With MACE-MPA-0 (machine-learned potential), we obtain for Ag2Ni3Co in P2/m, monoclinic a lowest optical phonon at the zone centre (negative if imaginary) of 69.78 cm⁻¹.
With HSE06 hybrid DFT, we obtain for V2Al in Cmcm a lowest optical phonon at the zone centre (negative if imaginary) of -127.3 cm⁻¹.
Calculations on TiHf2Mg2 in I4/mmm, tetragonal with DFT (PBEsol) yield a lowest optical phonon at the zone centre (negative if imaginary) of 73.24 cm⁻¹.
With HSE06 hybrid DFT, we obtain for SnGaZn2Sr in Imm2, orthorhombic a lowest optical phonon at the zone centre (negative if imaginary) of 58.62 cm⁻¹.
With r2SCAN meta-GGA, we obtain for AlIn4Ir4B in C2/m, monoclinic a lowest optical phonon at the zone centre (negative if imaginary) of 77.00 cm⁻¹.
With HSE06 hybrid DFT, we obtain for NiZrGe half-Heusler a lowest optical phonon at the zone centre (negative if imaginary) of 219.9 cm⁻¹.
Calculations on Al5Ga3As8 in R3m, rhombohedral with r2SCAN meta-GGA yield a lowest optical phonon at the zone centre (negative if imaginary) of 34.82 cm⁻¹, a mean lattice thermal conductivity at 300 K of 38.72 W/(m K), a lattice thermal conductivity across the c axis at 300 K of 44.17 W/(m K), a lattice thermal conductivity along the c axis at 300 K of 27.80 W/(m K) and a mean lattice thermal conductivity at 300 K with a single isotope of each element of 39.25 W/(m K).
Calculations on ZnHgBeS3 in Imm2, orthorhombic with r2SCAN meta-GGA yield a lowest optical phonon at the zone centre (negative if imaginary) of 33.17 cm⁻¹.